Computed values

DFT (r2SCAN) run on Co-Fe compound CoFe (space group #11) finished: electronic DOS in a window of about ±0.4 eV centered on the Fermi energy = 0.550 states/eV per atom, electron spin polarization in an energy window around EF = -53.14 %, largest local spin magnetic moment μ_spin = 2.889 μB; vs experiment: CoFe (Pm-3m): ordered moment 2.9 μB (for Fe)
RPBE run on VMo₃N₄ (vanadium molybdenum nitride) (space group #194) finished: electronic DOS in a window of about ±0.4 eV centered on the Fermi energy = 0.486 states/eV per atom
r2SCAN+SOC run on Ta₂O₂F₃ (space group #15), neutral V_F center (site 1 of 2), 28 atoms/cell (remark: doubtful) finished: electronic DOS in a window of about ±0.4 eV centered on the Fermi energy = 0.381 states/eV per atom
DFT (PBE) run on Nb-W-Ta-Mo compound Nb₄W₂Ta₃Mo (space group #38) finished: electronic DOS in a window of about ±0.4 eV centered on the Fermi energy = 0.950 states/eV per atom, energy relative to the composition-weighted average of Nb₂WMo₂ and Nb₂WTa₂ in their Fmm2 forms = -23.14 meV per atom
DFT (PBEsol) run on MoCoNiSi₃ (molybdenum cobalt nickel silicide) (space group #160), Fe_Co center, doped with 25% iron (remark: doubtful: the average over energy may be far from the value at the Fermi level itself, and can even change the other way) finished: electronic DOS in a window of about ±0.4 eV centered on the Fermi energy = 0.502 states/eV per atom
DFT (PBEsol) run on Pt3Pd2 (space group C2/m), Ni substituting for Pd, 1 in 12 (remark: doubtful) finished: electronic DOS in a window of about ±0.4 eV centered on the Fermi energy = 1.523 states/eV per atom
vdW-DF-cx run on ScCu2N2Cl (space group P-6m2), Zr substituting for Sc, 1 in 4 finished: electronic DOS in a window of about ±0.4 eV centered on the Fermi energy = 0.727 states/eV per atom
DFT-LDA run on ZrTe₂ (zirconium telluride) (space group #164), neutral Oᵢ center, 27 atoms/cell finished: electronic DOS in a window of about ±0.4 eV centered on the Fermi energy = 0.341 states/eV per atom
DFT (PBEsol) run on Ti₃MoSi₄ (titanium molybdenum silicide) (space group #47), biaxially strained by -1.5% in the ordered crystal's own (010) plane finished: electronic DOS in a window of about ±0.4 eV centered on the Fermi energy = 0.607 states/eV per atom
DFT (PBEsol) run on W-Al compound WAl₅ (space group #182) finished: electronic DOS in a window of about ±0.4 eV centered on the Fermi energy = 0.187 states/eV per atom
TPSS run on Mg-Pb compound Mg₅Pb (space group #155), neutral V_Pb center, 24 atoms/cell (remark: doubtful) finished: electronic DOS in a window of about ±0.4 eV centered on the Fermi energy = 0.445 states/eV per atom
rev-vdW-DF2 run on TiZrS₂Se₂ (space group #164) finished: electronic DOS in a window of about ±0.4 eV centered on the Fermi energy = 0.357 states/eV per atom
DFT (PBEsol) run on Hf₂V₂GeSi (space group #99), neutral Vac_Hf center (13-fold site), 24 atoms/cell finished: electronic DOS in a window of about ±0.4 eV centered on the Fermi energy = 0.636 states/eV per atom
AM05 run on CuZnO₂ (copper zinc oxide) (space group #156) finished: electronic DOS in a window of about ±0.4 eV centered on the Fermi energy = 0.707 states/eV per atom
DFT (PBE) run on alpha-WSi₂, Ta_W center, -0.5% (001) epitaxial strain, dopant fraction 1/9 finished: electronic DOS in a window of about ±0.4 eV centered on the Fermi energy = 0.174 states/eV per atom
DFT (PBEsol) run on CoIr₃Si₄ (cobalt iridium silicide) (space group #6) finished: electronic DOS in a window of about ±0.4 eV centered on the Fermi energy = 0.369 states/eV per atom, energy relative to the composition-weighted average of IrSi and CoSi in their Pnma forms = 8.079 meV per atom
DFT (PBEsol) run on ScNbC₂ (scandium niobium carbide) (space group #166), neutral Sc_Nb center, 28 atoms/cell finished: electronic DOS in a window of about ±0.4 eV centered on the Fermi energy = 0.234 states/eV per atom
PW91 run on Ir-Al compound IrAl₃ (space group #194), Zn_Al center (3-fold site), doped with 16.7% zinc finished: electronic DOS in a window of about ±0.4 eV centered on the Fermi energy = 0.162 states/eV per atom
DFT (PBEsol) run on ThOs2B2 (space group Fddd) finished: electronic DOS in a window of about ±0.4 eV centered on the Fermi energy = 0.350 states/eV per atom
DFT-LDA run on CoPdTe₄ (cobalt palladium telluride) (space group #10), neutral V_Co center, 24 atoms/cell finished: electronic DOS in a window of about ±0.4 eV centered on the Fermi energy = 0.481 states/eV per atom
DFT-LDA run on SnSiGe2 (space group P3m1), Bi substituting for Sn, 1 in 9 finished: electronic DOS in a window of about ±0.4 eV centered on the Fermi energy = 0.137 states/eV per atom
DFT (PBE) run on Ni-Ag-Cu-Sn compound Ni₄AgCuSn₂ (space group #166), Co_Ni center (next to 1 Ag, 3 Cu, 6 Ni and 4 Sn), 6.25% cobalt-substituted, +1.6% equibiaxial strain in (0001) ∥ cubic {111} finished: electronic DOS in a window of about ±0.4 eV centered on the Fermi energy = 0.628 states/eV per atom, electron spin polarization in an energy window around EF = -4.73 %, total magnetization of the cell = 0.692 μB, largest local spin magnetic moment μ_spin = 0.641 μB
DFT-LDA run on ZrN (zirconium nitride) (space group #194) finished: electronic DOS in a window of about ±0.4 eV centered on the Fermi energy = 0.269 states/eV per atom
DFT (PBE) run on VTaO₄ (vanadium tantalum oxide) (space group #65), neutral Vac_V center, 24 atoms/cell finished: electronic DOS in a window of about ±0.4 eV centered on the Fermi energy = 0.258 states/eV per atom, electron spin polarization in an energy window around EF = 94.94 %, total magnetization of the cell = 2.999 μB, largest local spin magnetic moment μ_spin = 1.407 μB
r2SCAN+D3(BJ) run on HfSTe (space group #156), P_S center, 1 out of 9 finished: electronic DOS in a window of about ±0.4 eV centered on the Fermi energy = 0.117 states/eV per atom
DFT (r2SCAN) run on Ni₃S₄ (nickel sulfide) (space group #141) finished: electronic DOS in a window of about ±0.4 eV centered on the Fermi energy = 0.581 states/eV per atom
DFT (r2SCAN) run on SnGe₃ (tin germanide) (space group #8) finished: electronic DOS in a window of about ±0.4 eV centered on the Fermi energy = 0.063 states/eV per atom
LAK run on InGa₃P₂Sb₂ (space group #8) finished: electronic DOS in a window of about ±0.4 eV centered on the Fermi energy = 0.023 states/eV per atom
DFT (PBE) run on Si₂CGe (space group #6), neutral V_Ge center (site 2 of 2), 32 atoms/cell finished: electronic DOS in a window of about ±0.4 eV centered on the Fermi energy = 0.194 states/eV per atom
DFT (PBEsol) run on Li-Pd compound LiPd₇ (space group #225), neutral V_Pd center (next to 12 Pd), 32 atoms/cell finished: electronic DOS in a window of about ±0.4 eV centered on the Fermi energy = 1.110 states/eV per atom
DFT (r2SCAN) run on Sn₃CGe₂ (space group #156), Al_Sn center (next to 4 Ge), 1 out of 12 finished: electronic DOS in a window of about ±0.4 eV centered on the Fermi energy = 0.147 states/eV per atom
DFT (r2SCAN) run on ZrTa₅C₆ (zirconium tantalum carbide) (space group #164), Sc_Ta center (site 3 of 3), doped with 20% scandium finished: electronic DOS in a window of about ±0.4 eV centered on the Fermi energy = 0.246 states/eV per atom